First-principles data

formula; symmetry; functional; result
Sr2InAl3; Cm; r2SCAN; "mean Bader charge on strontium atoms 1.28 e; mean Bader charge on indium atoms -1.21 e; mean Bader charge on aluminum atoms -0.45 e"
Sc2MgPt4Ga; P4/mmm; r2SCAN; "per-atom electron population of the occupied Sc(3d) states 1.9; DOS-weighted average of E − EF over occupied Sc 3d states -3.18 eV; per-atom electron population of the occupied Pt(5d) states 9.1; DOS-weighted average of E − EF over occupied Pt 5d states -3.74 eV; per-atom electron population of the occupied Ga(4s) states 1.3; DOS-weighted average of E − EF over occupied Ga 4s states -7.21 eV"